First-principles data

DFT (LDA) predicts that hexagonal SnMg₂F₆ in P6̄2m (-0.5% uniaxial deformation along [0001]) has an E_strained − E_unstrained of 0.106 meV atom⁻¹ and a stress along the uniaxial loading direction (positive for tension) of -0.392 GPa.
PET-MAD-S 1.6 (machine-learned potential) gives GaAlPAs in P3m1 (+3% biaxial strain in the (0001) plane, other dimensions held) an E_strained − E_unstrained of 21.23 meV atom⁻¹ and a direction-averaged in-plane stress σ_ip (positive for tension) of 4.923 GPa.
MACE-MPA-0 (machine-learned potential) predicts that Ti8Ge in I4/mmm (-1% uniaxial strain along [110]) (remark: doubtful: it relaxed to a cell whose proportions differ from the given one's by over 8%) has an E_strained − E_unstrained of 0.321 meV atom⁻¹ and a stress along the uniaxial loading direction (positive for tension) of -0.590 GPa.
rVV10 predicts that C4H12Br6O4Ta2 in P-1 (-1.5% biaxial strain in the (001) plane) has an E_strained − E_unstrained of 0.727 meV atom⁻¹ and a direction-averaged in-plane stress σ_ip (positive for tension) of -0.551 GPa.
EAM (force field) gives tetragonal Fe₅Co₂Ni in I4/mmm ((001) biaxial strain, ε = -1%) an E_strained − E_unstrained of 0.922 meV atom⁻¹ and a direction-averaged in-plane stress σ_ip (positive for tension) of -1.266 GPa.
MACE-MPA-0 (machine-learned potential) gives trigonal LaIrSbO₆ in P312 (-4.5% biaxial strain in (0001), no Poisson relaxation) an E_strained − E_unstrained of 62.93 meV atom⁻¹ and a direction-averaged in-plane stress σ_ip (positive for tension) of -17.45 GPa.
PET-MAD-S 1.6 (machine-learned potential) predicts that tetragonal ZrNi₂In₅ in I4/mmm (+1.5% biaxial strain in (001), no Poisson relaxation) has an E_strained − E_unstrained of 4.933 meV atom⁻¹ and a direction-averaged in-plane stress σ_ip (positive for tension) of 2.755 GPa.
rev-vdW-DF2 gives rhombohedral ScSb₃Se₆ in R3̄m ((0001) biaxial strain, ε = +1%) an E_strained − E_unstrained of 1.466 meV atom⁻¹ and a direction-averaged in-plane stress σ_ip (positive for tension) of 0.902 GPa.
GFN1-xTB (tight binding) gives orthorhombic ordered Ga₀.₇₅Al₀.₂₅P₀.₅As₀.₅ in Fmm2 ((100) biaxial strain, ε = +0.5%) an E_strained − E_unstrained of 0.450 meV atom⁻¹ and a direction-averaged in-plane stress σ_ip (positive for tension) of 0.640 GPa.
DFT-r2SCAN gives monoclinic WAlO₄ in C2/m ((001) biaxial strain, ε = -1.2%) an E_strained − E_unstrained of 4.072 meV atom⁻¹ and a direction-averaged in-plane stress σ_ip (positive for tension) of -5.254 GPa.
PET-OMAD-S (machine-learned potential) gives H4Hg2N2BrCl in Pmm2 (+2.4% biaxial strain in the (001) plane) an E_strained − E_unstrained of 2.141 meV atom⁻¹ and a direction-averaged in-plane stress σ_ip (positive for tension) of 0.964 GPa.
vdW-DF2 predicts that monoclinic MoSe₂ in C2/m ((100) biaxial strain, ε = +1.5%) has an E_strained − E_unstrained of 4.720 meV atom⁻¹ and a direction-averaged in-plane stress σ_ip (positive for tension) of 2.106 GPa.
DFT-r2SCAN gives monoclinic Sr₆AsP₂At₃ in C2/m (+2% uniaxial deformation along [100]) an E_strained − E_unstrained of 2.233 meV atom⁻¹ and a stress along the uniaxial loading direction (positive for tension) of 1.022 GPa.
rigid-ion Morse (force field) predicts that karrooite (MgTi₂O₅) ([010]–[100] shear strain: +1.8%) has an E_strained − E_unstrained of 0.823 meV atom⁻¹ and a τ_shear of 1.260 GPa.
DFT-r2SCAN gives orthorhombic In₂GaS in Cmcm (-3% biaxial strain in (010), no Poisson relaxation) (remark: doubtful) an E_strained − E_unstrained of 16.02 meV atom⁻¹.
SevenNet-0 (machine-learned potential) predicts that cubic NpS in Fm3̄m (+2.4% biaxial strain in (001), no Poisson relaxation) has an E_strained − E_unstrained of 15.47 meV atom⁻¹ and a direction-averaged in-plane stress σ_ip (positive for tension) of 4.585 GPa.
PET-OMAD-S (machine-learned potential) predicts that monoclinic AgCu₂In₅ in Cm ((001) biaxial strain, ε = -1.6%) has an E_strained − E_unstrained of 2.335 meV atom⁻¹ and a direction-averaged in-plane stress σ_ip (positive for tension) of -1.159 GPa.
r²SCAN+rVV10 gives SiTe in Cmc21 (+0.75% uniaxial strain along [001]) an E_strained − E_unstrained of 0.488 meV atom⁻¹ and a stress along the uniaxial loading direction (positive for tension) of 0.736 GPa.
EAM (force field) gives gamma-MoNi₃ ((010) biaxial strain, ε = +2.4%) (remark: doubtful: it relaxed to a cell whose proportions differ from the given one's by over 8%) an E_strained − E_unstrained of 11.46 meV atom⁻¹ and a direction-averaged in-plane stress σ_ip (positive for tension) of 6.236 GPa.
GFN1-xTB (tight binding) gives monoclinic Ga₂Al₄P₅As in Cm (+3% biaxial strain in (001), no Poisson relaxation) an E_strained − E_unstrained of 18.02 meV atom⁻¹ and a direction-averaged in-plane stress σ_ip (positive for tension) of 4.139 GPa.
rVV10 predicts that TiCl2 in Fmm2 (+0.5% biaxial strain in the (010) plane) has an E_strained − E_unstrained of 0.482 meV atom⁻¹ and a direction-averaged in-plane stress σ_ip (positive for tension) of 0.776 GPa.
SevenNet-0+D3(BJ) (machine-learned potential) gives monoclinic ordered GaTe₀.₂₅S₀.₇₅ in Pm ([100]–[010] shear strain: +3.38%) an E_strained − E_unstrained of 1.676 meV atom⁻¹ and a τ_shear of 0.673 GPa.
DFT-PBEsol predicts that 21R-SiC in R3m (-2% uniaxial deformation along [11̄00]) has an E_strained − E_unstrained of 6.121 meV atom⁻¹ and a stress along the uniaxial loading direction (positive for tension) of -9.426 GPa.
DFT-r2SCAN predicts that monoclinic ordered La₂PtPdAs₁.₅P₀.₅ in C2 ((001) biaxial strain, ε = +1%) (remark: doubtful) has an E_strained − E_unstrained of 3.325 meV atom⁻¹.
PET-MAD-S 1.6 (machine-learned potential) gives trigonal La₉Co₂NiBi₃ in P3̄m1 (+2.4% uniaxial deformation along [11̄00]) an E_strained − E_unstrained of 2.203 meV atom⁻¹ and a stress along the uniaxial loading direction (positive for tension) of 0.950 GPa.
MACE-MPA-0 (machine-learned potential) predicts that monoclinic ordered Mg₀.₂₅Cd₀.₂₅Zn₀.₅O in Pm ((010) biaxial strain, ε = -1%) has an E_strained − E_unstrained of 1.265 meV atom⁻¹ and a direction-averaged in-plane stress σ_ip (positive for tension) of -1.493 GPa.
MACE-MPA-0 (machine-learned potential) gives PdCu2Te6 in P-31m (+1.5% biaxial strain in the (0001) plane, other dimensions held) an E_strained − E_unstrained of 4.471 meV atom⁻¹ and a direction-averaged in-plane stress σ_ip (positive for tension) of 1.893 GPa.
PET-MAD-S 1.6 (machine-learned potential) gives Sc2InS in R-3m (-3% uniaxial strain along [1-100]) an E_strained − E_unstrained of 6.173 meV atom⁻¹ and a stress along the uniaxial loading direction (positive for tension) of -3.196 GPa.
MACE-MPA-0 (machine-learned potential) predicts that Ga2Al4AsBi5 in P3m1 (+2% biaxial strain in the (11-20) plane) has an E_strained − E_unstrained of 5.598 meV atom⁻¹ and a direction-averaged in-plane stress σ_ip (positive for tension) of 1.392 GPa.
DFT-r2SCAN gives hexagonal La2O3 in P-3m1 (+5.4% shear strain between [11-20] and [1-100]) an E_strained − E_unstrained of 6.398 meV atom⁻¹ and a τ_shear of 2.316 GPa.
DFT-PBEsol gives simple cubic Si ((001) biaxial strain, ε = +2.25%) (remark: doubtful: the k-mesh, or the interpolation on it, may be too coarse) an E_strained − E_unstrained of 14.86 meV atom⁻¹ and a direction-averaged in-plane stress σ_ip (positive for tension) of 5.596 GPa.
r²SCAN+D3(BJ)-ATM predicts that hexagonal Ti₃Al in P6₃/mmc ((112̄0) biaxial strain, ε = +0.5%) has an E_strained − E_unstrained of 0.550 meV atom⁻¹ and a direction-averaged in-plane stress σ_ip (positive for tension) of 1.126 GPa.